Computed values

crystal; symmetry; functional; remark; result
rhombohedral HgLiN; R3m, no. 160; DFT-PBEsol; -; volume 15 Å³/atom
tetragonal PtLaGe; I41md, no. 109; DFT-HSE06; doubtful: it includes the strain energy of another functional's geometry; formation energy -1.2 eV/atom